Simulation summary

According to r2SCAN+rVV10//rev-vdW-DF2, C2H5 on Rh(111) with 2.5 Me-amd nm⁻² preadsorbed (1.57 nm² cell, Me-amd: N,N'-dimethylacetamidinate) (remark: the same calculation in rev-vdW-DF2 missed its lab check on clean surfaces; the slab's lower magnetic state isn't used) has a formation energy referenced to gas-phase CH4 and H2 of 0.99 eV.

According to r2SCAN+rVV10//rev-vdW-DF2, H atom adsorbed on Ir(111) at a CO precoverage of 3.9 nm⁻² (surface cell area 1.03 nm²) (remark: the same calculation in rev-vdW-DF2 missed its lab check on clean surfaces) has a formation energy w.r.t. H2 gas of -0.50 eV and a shift in adsorption energy vs. the clean surface (positive if weaker) of 0.12 eV.

At the optB88-vdW//rev-vdW-DF2 level, Al(C2H5)F adsorbed on the Al/Ru termination of RuAl(110) (remark: the same calculation in rev-vdW-DF2 missed its lab check) shows a formation energy (reference phases: Al(s), CH4(g), HF(g), H2(g)) of -1.79 eV.

At the optB88-vdW//rev-vdW-DF2 level, CH3CHOH(ads) on Ru(0001) at a preadsorbed p-cymene coverage of 0.6 nm⁻² (1.59 nm² cell, cymene: p-cymene) (remark: the same calculation in rev-vdW-DF2 missed its lab check on clean surfaces) shows a formation energy E_f with respect to gaseous CH4, H2O and H2 of 1.28 eV.

At the DFT-HSE06 level, a Si vacancy near the SiO2/4H-SiC(1-100) interface (3.7 Å into the 4H-SiC from interface 1, at a site bonded to 4 C, Fermi level at the VBM of 4H-SiC, against Si) (remark: one site in one model; the defect moves or rebonds away from this site; not checked against measurements) shows a formation energy of the defect with charge q = +2 of 4.21 eV, a formation energy of the defect with charge q = +1 of 5.41 eV and a formation energy of the defect with charge q = 0 of 7.38 eV.

At the RPBE//rev-vdW-DF2 level, CHNH2 adsorbed on Al-terminated Ni2Al3(10-11) (remark: the same calculation in rev-vdW-DF2 missed its lab check) shows a formation energy E_f with respect to gaseous CH4, NH3 and H2 of 1.12 eV.